Calculations on a sheet of Sn2SSe2Te with DFT-PBE (remark: doubtful) yield a work function Φ of 5.08 eV.